First-principles data

## reaction Ru(dmpd)2(g) + 14 HCOOH(g) → Ru(s) + 28 CO(g) + 25 H2(g), dmpd: 2,4-dimethylpentadienyl
RPBE//rev-vdW-DF2 results
remark: this method missed its lab check, putting depositions too far uphill
electronic energy of reaction: 29.98 eV
reaction Gibbs energy at 200 °C with all gaseous species at partial pressures of 1 bar: -1.56 eV
reaction Gibbs energy at 300 °C with all gaseous species at partial pressures of 1 bar: -6.80 eV
reaction Gibbs energy at 400 °C with all gaseous species at partial pressures of 1 bar: -12.07 eV

## reaction RuCl2(CO)3(g) + 3 [Al(CH3)2Cl]2(g) → RuAl2(s) + 4 Al(CH3)Cl2(g) + 3 CO(g) + 8 CH3(g)
r²SCAN+rVV10//rev-vdW-DF2 results
remark: this method missed its lab check, putting depositions too far uphill
electronic energy of reaction: 15.70 eV
reaction Gibbs energy at 200 °C with all gaseous species at partial pressures of 1 bar: 6.95 eV
reaction Gibbs energy at 300 °C with all gaseous species at partial pressures of 1 bar: 5.35 eV
reaction Gibbs energy at 400 °C with all gaseous species at partial pressures of 1 bar: 3.78 eV

## the reaction Mo(PF3)6(g) + 18 H2O(g) → Mo(s) + 9 O2(g) + 6 PH3(g) + 18 HF(g)
optB88-vdW//rev-vdW-DF2 results
remark: this method missed its lab check, putting depositions too far uphill
electronic energy of reaction: 55.33 eV
reaction Gibbs energy at 200 °C with all gaseous species at partial pressures of 1 bar: 43.10 eV
reaction Gibbs energy at 300 °C with all gaseous species at partial pressures of 1 bar: 41.03 eV
reaction Gibbs energy at 400 °C with all gaseous species at partial pressures of 1 bar: 38.95 eV

## the reaction 2 Ru(acac)2(CO)2(g) + 8 H2(g) + 3 SiH4(g) → Ru2Si3(s) + 10 C2H4(g) + 4 CO(g) + 8 H2O(g), acac: acetylacetonate
RPBE//rev-vdW-DF2 results
remark: this method missed its lab check, putting depositions too far uphill
electronic energy of reaction: -0.78 eV
reaction Gibbs energy at 200 °C with all gaseous species at partial pressures of 1 bar: -7.22 eV
reaction Gibbs energy at 300 °C with all gaseous species at partial pressures of 1 bar: -8.81 eV
reaction Gibbs energy at 400 °C with all gaseous species at partial pressures of 1 bar: -10.35 eV

## reaction 1/2 NiSi(s) + SiH2Cl2(g) → 1/2 NiSi2(s) + 1/2 SiCl4(g) + H2(g)
RPBE//rev-vdW-DF2 results
remark: not checked against measurements
electronic energy of reaction: 0.04 eV
reaction Gibbs energy at 200 °C with all gaseous species at partial pressures of 1 bar: -0.15 eV
reaction Gibbs energy at 300 °C with all gaseous species at partial pressures of 1 bar: -0.18 eV
reaction Gibbs energy at 400 °C with all gaseous species at partial pressures of 1 bar: -0.21 eV

## reaction IrCp(CO)2(g) + 1/2 H2(g) → Ir(s) + CpH(g) + 2 CO(g)
optB88-vdW//rev-vdW-DF2 results
remark: this method missed its lab check, putting depositions too far uphill
electronic energy of reaction: 1.11 eV
reaction Gibbs energy at 200 °C with all gaseous species at partial pressures of 1 bar: -0.01 eV
reaction Gibbs energy at 300 °C with all gaseous species at partial pressures of 1 bar: -0.24 eV
reaction Gibbs energy at 400 °C with all gaseous species at partial pressures of 1 bar: -0.46 eV

## reaction Pt(CH3)2(cod)(g) + 1/3 Si3H8(g) → PtSi(s) + 5 C2H2(g) + 16/3 H2(g), cod: 1,5-cyclooctadiene
RPBE//rev-vdW-DF2 results
remark: this method missed its lab check, putting depositions too far uphill
electronic energy of reaction: 10.07 eV
reaction Gibbs energy at 200 °C with all gaseous species at partial pressures of 1 bar: 2.56 eV
reaction Gibbs energy at 300 °C with all gaseous species at partial pressures of 1 bar: 1.27 eV
reaction Gibbs energy at 400 °C with all gaseous species at partial pressures of 1 bar: -0.04 eV

## reaction MoF6(g) + 7/2 SiH3N(CH3)2(g) → MoSi2(s) + 3/2 SiF4(g) + 7/2 CH3NCH2(g) + 7 H2(g)
rev-vdW-DF2 results
remark: this method missed its lab check, putting depositions too far uphill
electronic energy of reaction: -2.90 eV
reaction Gibbs energy at 200 °C with all gaseous species at partial pressures of 1 bar: -7.93 eV
reaction Gibbs energy at 300 °C with all gaseous species at partial pressures of 1 bar: -8.81 eV
reaction Gibbs energy at 400 °C with all gaseous species at partial pressures of 1 bar: -9.70 eV

## reaction Rh(cod)Cp(g) + 13 (CH3)2NNH2(g) → Rh(s) + 13 CH3NCH2(g) + 13 HCN(g) + 43/2 H2(g), cod: 1,5-cyclooctadiene
optB88-vdW//rev-vdW-DF2 results
remark: this method missed its lab check, putting depositions too far uphill
electronic energy of reaction: 22.06 eV
reaction Gibbs energy at 200 °C with all gaseous species at partial pressures of 1 bar: -7.78 eV
reaction Gibbs energy at 300 °C with all gaseous species at partial pressures of 1 bar: -12.68 eV
reaction Gibbs energy at 400 °C with all gaseous species at partial pressures of 1 bar: -17.66 eV

## reaction Co(CO)3(NO)(g) + 9/4 SiH3Cl(g) → CoSi2(s) + 1/4 SiCl2(g) + 3 CO(g) + 7/4 HCl(g) + NH3(g) + H2O(g)
optB88-vdW//rev-vdW-DF2 results
remark: this method missed its lab check, putting depositions too far uphill
electronic energy of reaction: -0.10 eV
reaction Gibbs energy at 200 °C with all gaseous species at partial pressures of 1 bar: -2.19 eV
reaction Gibbs energy at 300 °C with all gaseous species at partial pressures of 1 bar: -2.66 eV
reaction Gibbs energy at 400 °C with all gaseous species at partial pressures of 1 bar: -3.12 eV

## reaction 8/3 WSi2(s) + W(CO)6(g) → 3 SiO2(s) + 7/3 SiC(s) + 11/3 WC(s)
rev-vdW-DF2 results
remark: this method missed its lab check, putting depositions too far uphill
electronic energy of reaction: -17.52 eV
reaction Gibbs energy at 200 °C with all gaseous species at partial pressures of 1 bar: -15.44 eV
reaction Gibbs energy at 300 °C with all gaseous species at partial pressures of 1 bar: -15.01 eV
reaction Gibbs energy at 400 °C with all gaseous species at partial pressures of 1 bar: -14.57 eV

## the reaction 2 Ta(CH3)3Cl2(g) + 26/7 [AlH(CH3)2]2(g) → Ta2Al(s) + 17/7 Al(CH3)3(g) + 43/14 Al(CH3)2Cl(g) + 13/14 AlH(CH3)Cl(g) + 13/2 CH4(g)
r²SCAN+rVV10//rev-vdW-DF2 results
remark: this method missed its lab check, putting depositions too far uphill
electronic energy of reaction: -4.48 eV
reaction Gibbs energy at 200 °C with all gaseous species at partial pressures of 1 bar: -8.79 eV
reaction Gibbs energy at 300 °C with all gaseous species at partial pressures of 1 bar: -9.72 eV
reaction Gibbs energy at 400 °C with all gaseous species at partial pressures of 1 bar: -10.64 eV

## the reaction 13/3 AlH3(N(CH3)3)(g) + TiI4(g) → Al3Ti(s) + 4/3 AlI3(g) + 13/3 N(CH3)3(g) + 13/2 H2(g)
optB88-vdW//rev-vdW-DF2 results
remark: this method missed its lab check, putting depositions too far uphill
electronic energy of reaction: 0.17 eV
reaction Gibbs energy at 200 °C with all gaseous species at partial pressures of 1 bar: -3.95 eV
reaction Gibbs energy at 300 °C with all gaseous species at partial pressures of 1 bar: -4.74 eV
reaction Gibbs energy at 400 °C with all gaseous species at partial pressures of 1 bar: -5.55 eV

## reaction 2 TiI4(g) + SiCl4(g) + 4 H2(g) → TiSi(s) + TiCl4(g) + 8 HI(g)
r²SCAN+rVV10//rev-vdW-DF2 results
remark: this method missed its lab check, putting depositions too far uphill
electronic energy of reaction: 5.98 eV
reaction Gibbs energy at 200 °C with all gaseous species at partial pressures of 1 bar: 4.27 eV
reaction Gibbs energy at 300 °C with all gaseous species at partial pressures of 1 bar: 3.96 eV
reaction Gibbs energy at 400 °C with all gaseous species at partial pressures of 1 bar: 3.66 eV

## IrH(PF3)4(g) + AlH(CH3)2(g) → IrAl(s) + 4 PF3(g) + 2 CH4(g)
optB88-vdW//rev-vdW-DF2 results
remark: this method missed its lab check, putting depositions too far uphill
electronic energy of reaction: -1.53 eV
reaction Gibbs energy at 200 °C with all gaseous species at partial pressures of 1 bar: -4.18 eV
reaction Gibbs energy at 300 °C with all gaseous species at partial pressures of 1 bar: -4.71 eV
reaction Gibbs energy at 400 °C with all gaseous species at partial pressures of 1 bar: -5.23 eV

## the reaction 11/4 IrSi(s) + Ir(CH2CHCH2)(CO)3(g) → 5/4 Ir3Si(s) + 3/2 SiO2(s) + 19/4 C(s) + 5/4 CH4(g)
RPBE//rev-vdW-DF2 results
remark: this method missed its lab check, putting depositions too far uphill
electronic energy of reaction: -6.67 eV
reaction Gibbs energy at 200 °C with all gaseous species at partial pressures of 1 bar: -5.85 eV
reaction Gibbs energy at 300 °C with all gaseous species at partial pressures of 1 bar: -5.70 eV
reaction Gibbs energy at 400 °C with all gaseous species at partial pressures of 1 bar: -5.53 eV

## reaction Cu(dmap)2(g) + 4 [AlH(CH3)2]2(g) → CuAl2(s) + 2 Al(dmap)(CH3)2(g) + 4 Al(CH3)3(g) + 4 H2(g), dmap: 1-dimethylamino-2-propoxide
RPBE//rev-vdW-DF2 results
remark: this method missed its lab check, putting depositions too far uphill
electronic energy of reaction: -2.61 eV
reaction Gibbs energy at 200 °C with all gaseous species at partial pressures of 1 bar: -6.04 eV
reaction Gibbs energy at 300 °C with all gaseous species at partial pressures of 1 bar: -6.69 eV
reaction Gibbs energy at 400 °C with all gaseous species at partial pressures of 1 bar: -7.35 eV

## the reaction Co(EtCp)2(g) + AlH3(N(CH3)3)(g) → CoAl(s) + 3/4 CH2CHCCH(g) + 13/2 C2H4(g) + HCN(g)
rev-vdW-DF2 results
remark: this method missed its lab check, putting depositions too far uphill
electronic energy of reaction: 5.34 eV
reaction Gibbs energy at 200 °C with all gaseous species at partial pressures of 1 bar: 0.03 eV
reaction Gibbs energy at 300 °C with all gaseous species at partial pressures of 1 bar: -1.00 eV
reaction Gibbs energy at 400 °C with all gaseous species at partial pressures of 1 bar: -2.02 eV

## the reaction 2 [Al(N(CH3)2)3]2(g) + TiI4(g) → TiAl2(s) + 2 Al(N(CH3)2)I2(g) + 10 CH3NCH2(g) + 5 H2(g)
r²SCAN+rVV10//rev-vdW-DF2 results
remark: this method missed its lab check, putting depositions too far uphill
electronic energy of reaction: 19.22 eV
reaction Gibbs energy at 200 °C with all gaseous species at partial pressures of 1 bar: 6.70 eV
reaction Gibbs energy at 300 °C with all gaseous species at partial pressures of 1 bar: 4.49 eV
reaction Gibbs energy at 400 °C with all gaseous species at partial pressures of 1 bar: 2.27 eV

## reaction 2 Ni(CH2CHCH2)Cp(g) + SiH4(g) → Ni2Si(s) + 2 CpH(g) + 2 CH3CHCH2(g)
optB88-vdW//rev-vdW-DF2 results
remark: this method missed its lab check, putting depositions too far uphill
electronic energy of reaction: -3.64 eV
reaction Gibbs energy at 200 °C with all gaseous species at partial pressures of 1 bar: -4.25 eV
reaction Gibbs energy at 300 °C with all gaseous species at partial pressures of 1 bar: -4.43 eV
reaction Gibbs energy at 400 °C with all gaseous species at partial pressures of 1 bar: -4.60 eV

## reaction Ru(acac)3(g) + Al(CH3)3(g) → RuAl(s) + Hacac(g) + 3/2 CH3CCC(CH3)O(g) + CH3CHO(g) + 3/2 CO(g) + 1/2 H2(g) + 2 CH4(g), Hacac: acetylacetone (enol), acac: acetylacetonate
rev-vdW-DF2 results
remark: this method missed its lab check, putting depositions too far uphill
electronic energy of reaction: 2.84 eV
reaction Gibbs energy at 200 °C with all gaseous species at partial pressures of 1 bar: -1.68 eV
reaction Gibbs energy at 300 °C with all gaseous species at partial pressures of 1 bar: -2.53 eV
reaction Gibbs energy at 400 °C with all gaseous species at partial pressures of 1 bar: -3.37 eV

## reaction 8 IrSi(s) + Si2H6(g) → 2 Ir4Si5(s) + 3 H2(g)
rev-vdW-DF2 results
remark: not checked against measurements
electronic energy of reaction: -1.53 eV
reaction Gibbs energy at 200 °C with all gaseous species at partial pressures of 1 bar: -2.31 eV
reaction Gibbs energy at 300 °C with all gaseous species at partial pressures of 1 bar: -2.46 eV
reaction Gibbs energy at 400 °C with all gaseous species at partial pressures of 1 bar: -2.60 eV

## reaction Ni(iPr-amd)2(g) + 2/3 Si3H8(g) → NiSi2(s) + 2 CH3CH(CH3)NC(CH3)NC(CH3)CH3(g) + 11/3 H2(g), iPr-amd: N,N'-diisopropylacetamidinate
r²SCAN+rVV10//rev-vdW-DF2 results
remark: this method missed its lab check, putting depositions too far uphill
electronic energy of reaction: -0.51 eV
reaction Gibbs energy at 200 °C with all gaseous species at partial pressures of 1 bar: -3.50 eV
reaction Gibbs energy at 300 °C with all gaseous species at partial pressures of 1 bar: -4.03 eV
reaction Gibbs energy at 400 °C with all gaseous species at partial pressures of 1 bar: -4.56 eV

## reaction Ir(EtCp)(CO)2(g) → Ir(s) + 23/4 C(s) + CO2(g) + 9/4 CH4(g)
optB88-vdW//rev-vdW-DF2 results
remark: this method missed its lab check, putting depositions too far uphill
electronic energy of reaction: -3.78 eV
reaction Gibbs energy at 200 °C with all gaseous species at partial pressures of 1 bar: -4.99 eV
reaction Gibbs energy at 300 °C with all gaseous species at partial pressures of 1 bar: -5.21 eV
reaction Gibbs energy at 400 °C with all gaseous species at partial pressures of 1 bar: -5.42 eV